MACE-MPA-0 (machine-learned potential) run on AlBP2 (space group R3m), neutral Li interstitial, 28-atom cell, from the pure elements finished: E_f = -0.28 eV
AM05 run on InTe (space group Fm-3m), neutral In vacancy, 32-atom cell, In-rich (remark: doubtful: it includes the strain energy of another functional's geometry) finished: E_f = 0.43 eV
r2SCAN meta-GGA run on PtBiTe (space group P213), neutral Te-on-Pt antisite, 24-atom cell, from the pure elements finished: E_f = 2.29 eV
PBE+D3 run on 2H delafossite CuInO2, neutral Li interstitial, 32-atom simulation cell, with respect to the elemental phases (remark: doubtful: it includes the strain energy of another functional's geometry) finished: E_f = -0.66 eV
PET-OMat-S (machine-learned potential) run on rock-salt PbTe, neutral Li interstitial, Pb-rich limit, 32-atom supercell finished: E_f = -0.75 eV
GGA-PBE run on Nb2SC MAX phase (space group P63/mmc), neutral C interstitial, 32-atom cell, from the pure elements (remark: doubtful: it includes the strain energy of another functional's geometry) finished: E_f = 4.09 eV
PET-MAD-S 1.6 (machine-learned potential) run on ordered Ge0.5SiSn0.5C (space group Cm), neutral antisite Sn on the Ge sublattice, 36-atom simulation cell, with respect to the elemental phases finished: E_f = 1.35 eV
MACE-MPA-0+D3(BJ) (machine-learned potential) run on MgS (space group P63mc), neutral S vacancy (site 2 of 4), Mg-rich limit, 48-atom supercell finished: E_f = 1.79 eV
GGA-PBE run on ordered RuGe0.25Si0.75 (space group R3), neutral Ge vacancy, 32-atom simulation cell, with respect to the elemental phases finished: E_f = 2.22 eV
SevenNet-0 (machine-learned potential) run on HfNb3Al2C2 (space group P3m1), neutral Nb-on-Hf antisite, 32-atom cell, from the pure elements finished: E_f = 0.23 eV
GGA-PBE run on Pb3S2Se (space group P-3m1), neutral antisite Pb on the Se sublattice, 36-atom simulation cell, with respect to the elemental phases (remark: doubtful: it includes the strain energy of another functional's geometry) finished: E_f = 3.17 eV
MACE-MPA-0 (machine-learned potential) run on Hf4CN3 (space group Pm-3m), neutral C vacancy, 32-atom cell, from the pure elements finished: E_f = 2.22 eV
GGA-PBE run on InGa3Al2N6 (space group Cm), neutral N vacancy (next to 1 Al and 3 Ga), 24-atom cell, from the pure elements finished: E_f = 3.74 eV
optB88-vdW run on Si4Ge3C (space group P-43m), neutral C vacancy, 32-atom simulation cell, with respect to the elemental phases (remark: doubtful: it includes the strain energy of another functional's geometry) finished: E_f = -0.18 eV
PBEsol+D3 run on Ga2NP (space group R3m), neutral H interstitial, 28-atom simulation cell, with respect to the elemental phases (remark: doubtful: it includes the strain energy of another functional's geometry) finished: E_f = -0.08 eV
MACE-MPA-0+D3(BJ) (machine-learned potential) run on demicheleite-(I) (BiSI), neutral antisite Bi on the S sublattice, 24-atom simulation cell, with respect to the elemental phases finished: E_f = 1.65 eV
SevenNet-l3i5 (machine-learned potential) run on ScInGa2O6 (space group R3), neutral antisite Ga on the Sc sublattice, 40-atom simulation cell, with respect to the elemental phases finished: E_f = 4.18 eV
DFT-LDA run on YScSi2O7 (space group C2), neutral Li interstitial, 33-atom simulation cell, with respect to the elemental phases finished: E_f = 1.10 eV
DFT-LDA run on TiMoN2 (space group Pmm2), neutral N vacancy (next to 4 Mo and 2 Ti), 32-atom cell, from the pure elements (remark: doubtful: it includes the strain energy of another functional's geometry) finished: E_f = 4.65 eV
GGA-PBE run on Ti5Al2C3 (space group R-3m), neutral O interstitial, 40-atom cell, from the pure elements (remark: doubtful: it includes the strain energy of another functional's geometry) finished: E_f = -3.48 eV
PET-OMat-S+D3(BJ) (machine-learned potential) run on Mo2S3Se (space group P-3m1), neutral Mo vacancy (next to 6 S), 36-atom cell, from the pure elements finished: E_f = 6.34 eV
r2SCAN meta-GGA run on Mg5ZnO6 (space group Cmmm), neutral O vacancy (site 4 of 4), 24-atom simulation cell, with respect to the elemental phases finished: E_f = 6.20 eV
MACE-MPA-0 (machine-learned potential) run on Hf3Zr2CN4 (space group Cm), neutral Hf vacancy (site 2 of 3), 30-atom simulation cell, with respect to the elemental phases finished: E_f = 3.81 eV
SevenNet-l3i5 (machine-learned potential) run on ordered Hf0.5Zr0.5N (space group P-6m2), neutral antisite Zr on the Hf sublattice, in-plane strain: -1.2% biaxial, plane: (0001), cell size: 36 atoms, μ_i = μ_i(pure element) finished: E_f = 0.31 eV
PET-OMat-S (machine-learned potential) run on WPt2 (space group Immm), neutral W vacancy, 27-atom cell, Pt-rich finished: E_f = 1.21 eV
GGA-PBEsol run on ordered Ge0.9Sn0.1 (space group R3m), neutral Ge vacancy (site 6 of 9), Sn-rich limit, 30-atom supercell (remark: doubtful) finished: E_f = 2.48 eV
PBE+D3(BJ) run on TiSTe (space group P3m1), neutral Te-on-Ti antisite, 27-atom cell, from the pure elements finished: E_f = 4.30 eV
LAK run on Sr5Si3 (space group I4/mcm), neutral Si vacancy (9-fold site), Si-rich limit, 32-atom supercell (remark: doubtful: it includes the strain energy of another functional's geometry) finished: E_f = 1.60 eV
PET-OMat-S (machine-learned potential) run on Cd2HgSeTe2 (space group P3m1), neutral Se vacancy, 24-atom simulation cell, with respect to the elemental phases finished: E_f = 2.43 eV
r2SCAN meta-GGA run on ordered Ga0.5Al0.5P0.5Sb0.5 (space group Cm), neutral Sb vacancy, (10-10) biaxial strain ε = -1.5% (indexed on the ordered crystal's axes), 36 atoms per cell, elemental reference states finished: E_f = 2.36 eV
GGA-PBEsol run on Si2CN4 (space group Aea2), neutral N-on-C antisite, 28-atom cell, from the pure elements finished: E_f = 2.55 eV
GGA-PBEsol run on ordered Ge0.25Si0.75O2 (space group Pmmm), neutral O vacancy (site 2 of 4), 36-atom simulation cell, with respect to the elemental phases finished: E_f = 6.65 eV